[LAK on r2SCAN geometries] amorphous Ga-Zn oxide (Ga:Zn = 1:5), Zn atom (bonded to 4 O at 1.86 to 2.21 Å), defect-free, quenched sample 4 (remark: such values missed their lab check; a learned potential made the glass): C_Q(⁶⁷Zn) = 49.9 MHz